Simulation summary

Calculations on InCrSe3 [P21/m, monoclinic] with r2SCAN + spin-orbit coupling yield a MAE per unit volume of 0.037 MJ/m³ and a magnetic anisotropy energy (MAE) of 0.026 meV per magnetic atom. Calculations on Zr5Ir6Zn [Immm] with r2SCAN yield a Zr–Ir nearest-neighbor distance of 2.73 angstrom and an Ir–Zn nearest-neighbor distance of 2.79 angstrom. With r2SCAN, we obtain for Na2Pd3O7 [P-1, triclinic] an E(VB) − E(VB−1) of 0.01 eV. With r2SCAN, we obtain for Y12Co5Ag [Immm, orthorhombic] a ΔE_f of -0.09 eV per atom.